First-principles data

surface reaction CH$_3$OH* → CH$_3$O* + H* over Ir(111) at a Me-amd coverage of 2.5 per nm², 1.61 nm² cell, Me-amd: N,N'-dimethylacetamidinate
functional: r²SCAN+rVV10//rev-vdW-DF2
remark: not checked against measurements
reaction energy for separately adsorbed reactants and products: -0.04 eV

reaction Si$_3$H$_8$* → SiH$_3$SiH$_2$SiH$_2$* + H* on Ni-terminated δ-Ni$_2$Si(100) (axes b < a < c) precovered with 2.9 CH$_2$CHCH$_2$ per nm², periodic surface cell of 1.05 square nanometres
functional: rev-vdW-DF2
remark: not checked against measurements; the layer rearranges into a higher form than its reference, and a lower one may exist; an adsorbate has partly split; it may split as it lands
reaction energy for separately adsorbed reactants and products: -0.15 eV

dissociation of adsorbed CCHCHC to adsorbed CHCHC and C on the Ru(0001) surface with atomic oxygen preadsorbed at a coverage of 9.8 nm⁻², periodic surface cell of 1.02 square nanometres
functional: RPBE//rev-vdW-DF2
remark: not checked against measurements
reaction energy for separately adsorbed reactants and products: 1.59 eV

reaction Ni(iPr-amd)* → Ni* + iPr-amd* on Ni/Si-terminated NiSi(010) (axes b < a < c), iPr-amd: N,N'-diisopropylacetamidinate
functional: r²SCAN+rVV10//rev-vdW-DF2
remark: this method puts whole depositions too far uphill
reaction energy for separately adsorbed reactants and products: -0.13 eV

reaction SiHCl3* → SiHCl2* + Cl* on Si-terminated tetragonal MoSi2(112) precovered with 3.6 (Cp) per nm², periodic surface cell of 1.65 square nanometres
functional: r²SCAN+rVV10//rev-vdW-DF2
remark: not checked against measurements; the layer rearranges into a higher form than its reference, and a lower one may exist; the search may have missed a lower arrangement of the layer
reaction energy for separately adsorbed reactants and products: 0.08 eV

the reaction Pt(CH3)2(CO)2* → Pt(CH2)(CH3)(CO)2* + H* on Pt(111)
functional: RPBE//rev-vdW-DF2
remark: this method puts whole depositions too far uphill; a bond is so stretched that an adsorbate may be little more than its pieces; a ligand is bound by another atom than usual
reaction energy for separately adsorbed reactants and products: -0.05 eV

NH$_2$N(a) → NH$_2$(a) + N(a) on the Rh(100) facet
functional: RPBE//rev-vdW-DF2
remark: not checked against measurements
reaction energy for separately adsorbed reactants and products: -1.33 eV

the reaction N2O* → NO* + N* on Mo(110) precovered with 1.8 CH2CHCHCH2 per nm², 1.12 nm² cell
functional: RPBE//rev-vdW-DF2
remark: not checked against measurements; the layer rearranges into a higher form than its reference, and a lower one may exist; an adsorbed state may be short-lived; it may split as it lands; the layer rearranges into a lower form than its reference; the layer has a lower arrangement that the search missed
reaction energy for separately adsorbed reactants and products: -2.21 eV

(2×1) Si(100) with one chlorine atom chemisorbed on each atom of the surface dimers, etch step (*Si)2(*SiCl)SnCl → the surface without it + SnCl2(g) (SnCl2 leaving, with its neighbour's Cl; Sn in place of the reacting Si atom), lateral cell size: 1.18 nm²
functional: r²SCAN+rVV10
remark: not checked against measurements; for the first to leave a perfect terrace
reaction energy to the adsorbed final state, before desorption: 3.90 eV

monoclinic HfO$_2$(001) bearing 7.6 bridging OH per nm² (hydroxylated), reaction O-H* + (O)2Zr(NMe2)2* → (O)3Zr(NMe2)* + HNMe2 (later ligand exchange; following O-H* + Zr(NMe2)4 → O-Zr(NMe2)3* + HNMe2 and then O-H* + O-Zr(NMe2)3* → (O)2Zr(NMe2)2* + HNMe2; the grafted Zr is bonded to three O of the surface), computational cell spanning 1.06 nm^2
functional: RPBE//r²SCAN+rVV10
remark: not checked against measurements; may be largely strain
reaction energy to the separated products: -0.92 eV
surface reaction energy before desorption of the gaseous product: -1.13 eV
energy of desorption of the volatile reaction product: 0.22 eV

reaction Al(C2H5)(hfac)* → Al(hfac)* + C2H5* on Al/Cu-terminated η2-CuAl(001) (axes b < c < a), hfac: hexafluoroacetylacetonate
functional: optB88-vdW//rev-vdW-DF2
remark: this method puts whole depositions too far uphill
reaction energy for separately adsorbed reactants and products: 0.57 eV

reaction Al(CH3CH(CH2)CH3)2(dmap)* → Al(CH3CH(CH2)CH3)2* + dmap* on Al-terminated NiAl(100), dmap: 1-dimethylamino-2-propoxide
functional: optB88-vdW//rev-vdW-DF2
remark: this method puts whole depositions too far uphill
reaction energy for separately adsorbed reactants and products: 0.05 eV

surface reaction Ti(CH$_3$)Cl$_2$_ads → TiCl$_2$_ads + CH$_3$_ads at the N/Ti-terminated (100) surface of TiN
functional: optB88-vdW//rev-vdW-DF2
remark: this method puts whole depositions too far uphill
reaction energy for separately adsorbed reactants and products: 0.59 eV

borosilicate glass with four B to 15 Si (modelled as Si30B8O72), reaction B-O + HCl → B-Cl + H-O of one molecule with one B-O bond, at one 1.37 Å bond picked for a low product, with the attacked B bonded to 3 O, and the leaving O to 2 B at an angle of 130° to the bond
functional: r²SCAN+rVV10
remark: this method missed its lab check on reaction energies; the glass is a bond-switching model
ΔE$_r$ with respect to the isolated gas molecule and the empty glass host (exothermic if < 0): -0.41 eV

amorphous ZnSnO3, reaction Sn-O + HF → Sn-F + H-O of one molecule with one Sn-O bond, lowest found in a search over such bonds
functional: PBE0-D3(BJ) on r²SCAN+rVV10 geometries
remark: the same calculation in r2SCAN+rVV10 missed its lab check on reaction energies; a learned potential made the glass; the search is unsure in glasses with a metal; the attacked bond doesn't fully break
ΔE$_r$ with respect to the isolated gas molecule and the empty glass host (exothermic if < 0): -0.89 eV

sp²-bonded amorphous phase of BN, reaction B-N + HBr → B-Br + H-N of one molecule with one B-N bond, scission of a representative 1.44 Å bond, with 3 N around the attacked boron and 3 B around the leaving nitrogen, whose other bonds lie 110° and 119° from it
functional: r²SCAN on r²SCAN+rVV10 geometries
remark: the same calculation in r2SCAN+rVV10 missed its lab check on reaction energies; the glass is a bond-switching model
ΔE$_r$ with respect to the isolated gas molecule and the empty glass host (exothermic if < 0): 2.09 eV

pristine InAs(110) surface, etch step *InBr + Br2(g) → *InBr-Br + Br (on 1 As), where Br is shared with In (Br2 splitting its Br-Br bond; once the site has reacted with 1 Br2), in-plane supercell area: 1.57 nm2
functional: r²SCAN+rVV10
remark: not checked against measurements; other bonds change too; the product isn't quite the equation's
E(product) − E(separated reactants): -2.35 eV

non-crystalline silicon oxycarbide containing 9 atom % C but no H (simulation cell Si$_{42}$C$_{10}$O$_{64}$), reaction Si-C + CH3OH → Si-OCH3 + H-C of one molecule with one Si-C bond, one representative site: d(Si–C) = 1.95 Å, attacked Si neighbors 2 O + 2 C, leaving C neighbors 4 Si, ∠Si–C–Si = 96°, 103°, 127° from this bond
functional: rev-vdW-DF2 on r²SCAN+rVV10 geometries
remark: the same calculation in r2SCAN+rVV10 missed its lab check on reaction energies; the glass is a bond-switching model
ΔE$_r$ with respect to the isolated gas molecule and the empty glass host (exothermic if < 0): 1.01 eV

amorphous SnO2, reaction Sn-O + HBr → Sn-Br + H-O of one molecule with one Sn-O bond, at one 2.04 Å bond picked for a low transition state, with the attacked Sn bonded to 6 O, and the leaving O to 3 Sn at angles of 100° and 121° to the bond
functional: r²SCAN on r²SCAN+rVV10 geometries
remark: the same calculation in r2SCAN+rVV10 missed its lab check on reaction energies; a learned potential made the glass; other bonds change too; the search is unsure in glasses with a metal; the molecule splits at another bond first; the attacked bond doesn't fully break
ΔE$_r$ with respect to the isolated gas molecule and the empty glass host (exothermic if < 0): 0.93 eV

the reaction Si(CH3)2(OCH(CH2N(CH3)2)(CH3))* → dmap* + Si(CH3)2* on Ni(111), dmap: 1-dimethylamino-2-propoxide
functional: rev-vdW-DF2
remark: not checked against measurements
reaction energy for separately adsorbed reactants and products: 0.14 eV

loss of one H atom from adsorbed CH$_3$CH(CH$_3$)N to the surface, forming CH$_3$C(CH$_3$)N* and H*, on Al-terminated Ni$_2$Al$_3$(10$\bar{1}$1)
functional: optB88-vdW//rev-vdW-DF2
remark: not checked against measurements
reaction energy for separately adsorbed reactants and products: 0.08 eV

the reaction C2H4* → 2 CH2* on Al-terminated D023-ZrAl3(110)
functional: rev-vdW-DF2
remark: not checked against measurements
reaction energy for separately adsorbed reactants and products: -0.59 eV

surface reaction AlH(CH$_3$)$_2$* → AlH(CH$_3$)* + CH$_3$* on θ-phase CuAl$_2$(101) (Al/Cu termination)
functional: RPBE//rev-vdW-DF2
remark: this method puts whole depositions too far uphill
reaction energy for separately adsorbed reactants and products: -0.04 eV

non-crystalline Zn$_2$SiO$_4$, reaction Si-O + NH3 → Si-NH2 + H-O of one molecule with one Si-O bond, at a representative 1.63 Å Si–O bond, with the attacked Si coordinated by 4 O, and the leaving O by 1 Si and 2 Zn at 124° and 129° to that bond
functional: r²SCAN on r²SCAN+rVV10 geometries
remark: the same calculation in r2SCAN+rVV10 missed its lab check on reaction energies; a learned potential made the glass; other bonds change too; the search is unsure in glasses with a metal; the attacked bond doesn't fully break; counted from a lower form of the glass
ΔE$_r$ with respect to the isolated gas molecule and the empty glass host (exothermic if < 0): 1.72 eV